Calculated properties

crystal & case & functional & remark & mean optical permittivity \\
\hline
monoclinic (P21/c) Hf$_{0.5}$Zr$_{0.5}$O$_2$ with Gd on 6.25% of cation sites and F on 3.12% of anion sites & stress-free, Hf$_{15}$Zr$_{15}$Gd$_2$O$_{62}$F$_2$ SQS supercell, one configuration & r2SCAN+rVV10 & not checked against measurements & 4.64 \\
yttrium and gadolinium co-doped monoclinic Hf$_{0.5}$Zr$_{0.5}$O$_2$ (P21/c) on 3.12% and 3.12% of cation sites respectively, with 1.56% of O sites vacant for charge compensation & stress-free, Hf$_{15}$Zr$_{15}$YGdO$_{63}$ SQS supercell, one configuration & HSE & not checked against measurements & 4.32 \\
t-Hf$_{0.5}$Zr$_{0.5}$O$_2$:Sb (P42/nmc) with 12.5% Sb on the cation sublattice and 3.12% charge-compensating V_O on the O sublattice & stress-free, Hf$_{14}$Zr$_{14}$Sb$_4$O$_{62}$ SQS supercell, one configuration & GGA-PBEsol & not checked against measurements; the tetragonal cell is distorted, and is tetragonal only on average & 5.59 \\
tetragonal (P42/nmc) HfO2 with La on 6.25% of the cation sites and F on 3.12% of the anion sites & stress-free, one quasi-random Hf30La2O62F2 cell & r2SCAN+rVV10 & not checked against measurements; the tetragonal cell is distorted, and is tetragonal only on average & 4.68 \\
monoclinic (P21/c) Hf0.5Zr0.5O2 with La on 3.12% of the cation sites, Y on 3.12% of the cation sites and compensating vacancies on 1.56% of the O sites & stress-free, one quasi-random Hf15Zr15LaYO63 cell & r²SCAN & not checked against measurements & 4.65 \\
tetragonal P42/nmc ZrO$_2$ co-doped with Al on 6.25% of cation sites and F on 3.12% of anion sites & stress-free, Zr$_{30}$Al$_2$O$_{62}$F$_2$ SQS supercell, one configuration & GGA-PBEsol & not checked against measurements & 5.37 \\
tetragonal (P42/nmc) ZrO2 & clamped to the polar phase's (101) plane at 0% biaxial strain, in its own lowest orientation & r2SCAN+rVV10 & not checked against measurements & 5.10 \\
tetragonal (P42/nmc) Hf0.5Zr0.5O2 with Al on 6.25% of the cation sites, Sc on 6.25% of the cation sites and compensating vacancies on 3.12% of the O sites & stress-free, one quasi-random Hf14Zr14Al2Sc2O62 cell & DFT-LDA & not checked against measurements; the tetragonal cell is distorted, and is tetragonal only on average; the cell is held, and may deform if free & 5.16 \\
t-HfO$_2$:Er (P42/nmc) with 6.25% Er on the cation sublattice and 1.56% charge-compensating V_O on the O sublattice & lattice-matched to the polar phase's (111) plane under +2% biaxial strain, own minimum-energy orientation, cation disorder from a single Hf$_{30}$Er$_2$O$_{63}$ SQS & r²SCAN & not checked against measurements; the tetragonal cell is distorted, and is tetragonal only on average & 4.62 \\
t-Hf$_{0.5}$Zr$_{0.5}$O$_2$:Mg (P42/nmc) with 3.12% Mg on the cation sublattice and 1.56% charge-compensating V_O on the O sublattice & lattice-matched to the polar phase's (111) plane under 0% biaxial strain, own minimum-energy orientation, cation disorder from a single Zr$_{16}$Hf$_{15}$MgO$_{63}$ SQS & GGA-PBEsol & not checked against measurements & 5.30 \\
monoclinic (P21/c) HfO$_2$ with Nb on 3.12% of cation sites and N on 1.56% of anion sites & stress-free, Hf$_{31}$NbO$_{63}$N SQS supercell, one configuration & r2SCAN+rVV10 & not checked against measurements & 4.69 \\
P21/c monoclinic phase of ZrO$_2$ with Ga dopants on 6.25% of cation sites and Ta co-dopants on 6.25% & stress-free, Zr$_{28}$Ga$_2$Ta$_2$O$_{64}$ SQS supercell, one configuration & r²SCAN & not checked against measurements & 4.86 \\
t-ZrO$_2$:Mg (P42/nmc) with 3.12% Mg on the cation sublattice and 1.56% charge-compensating V_O on the O sublattice & lattice-matched to the polar phase's (111) plane under 0% biaxial strain, own minimum-energy orientation, cation disorder from a single Zr$_{31}$MgO$_{63}$ SQS & DFT-LDA & not checked against measurements & 5.50 \\
layer-doped t-ZrO$_2$ (P42/nmc, Ge cation fraction 12.5%, adjacent cation planes parallel to the polar phase's bc plane filled in succession) & Zr$_{28}$Ge$_4$O$_{64}$ cell at its equilibrium lattice parameters & DFT-LDA & not checked against measurements; the tetragonal cell is distorted, and is tetragonal only on average & 5.45 \\
t-ZrO$_2$:Sr (P42/nmc) with 3.12% Sr on the cation sublattice and 1.56% charge-compensating V_O on the O sublattice & stress-free, Zr$_{31}$SrO$_{63}$ SQS supercell, one configuration & GGA-PBEsol & not checked against measurements & 5.51 \\
sub-stoichiometric tetragonal ZrO$_2$ (P42/nmc) with 3.12% uncompensated vacancies on O sites & Zr$_{32}$O$_{62}$ cell at its equilibrium lattice parameters & DFT-LDA & not checked against measurements & 6.28 \\
t-Hf$_{0.5}$Zr$_{0.5}$O$_2$:Mn (P42/nmc) with 3.12% Mn on the cation sublattice and 1.56% charge-compensating V_O on the O sublattice & stress-free, Zr$_{16}$Hf$_{15}$MnO$_{63}$ SQS supercell, one configuration & GGA-PBEsol & not checked against measurements & 5.39 \\
monoclinic (P21/c) Hf0.5Zr0.5O2 with Al on 12.5% of the cation sites, Ti on 6.25% of the cation sites and compensating vacancies on 3.12% of the O sites & stress-free, one quasi-random Hf13Zr13Al4Ti2O62 cell & DFT-LDA & not checked against measurements & 5.01 \\
tetragonal (P42/nmc) ZrO2 with Si on 6.25% of the cation sites & clamped to the polar phase's (001) plane at +2% biaxial strain, in its own lowest orientation, one quasi-random Zr30Si2O64 cell & DFT-LDA & not checked against measurements; the tetragonal cell is distorted, and is tetragonal only on average & 5.28 \\
tetragonal (P42/nmc) ZrO2 with Y on 3.12% of the cation sites and Ta on 3.12% of the cation sites & stress-free, one quasi-random Zr30YTaO64 cell & GGA-PBEsol & not checked against measurements & 5.57 \\
t-HfO$_2$:Yb (P42/nmc) with 12.5% Yb on the cation sublattice and 3.12% charge-compensating V_O on the O sublattice & stress-free, Hf$_{28}$Yb$_4$O$_{62}$ SQS supercell, one configuration & r²SCAN & not checked against measurements; the tetragonal cell is distorted, and is tetragonal only on average; the cell is held, and may deform if free; nearer to cubic than to tetragonal & 4.62 \\
HfO$_2$ (polar orthorhombic Pca2₁) doped with Sr on 9.38% of the cation sublattice and charge-balanced by vacancies on 4.69% of O sites & stress-free, Hf$_{29}$Sr$_3$O$_{61}$ SQS supercell, one configuration & r2SCAN+rVV10 & not checked against measurements; the polar phase is strongly distorted & 4.55 \\
HfO$_2$ with the monoclinic P21/c structure, Co acceptors on 9.38% of the cation sublattice, O-site vacancies (4.69%) providing charge compensation & stress-free, Hf$_{29}$Co$_3$O$_{61}$ SQS supercell, one configuration & DFT-LDA & not checked against measurements; the gap is narrow, which makes responses unsure & 5.17 \\
polar orthorhombic (Pca21) Hf0.25Zr0.75O2 with Sr on 3.12% of the cation sites and compensating vacancies on 1.56% of the O sites & stress-free, one quasi-random Zr24Hf7SrO63 cell & HSE & not checked against measurements & 4.57 \\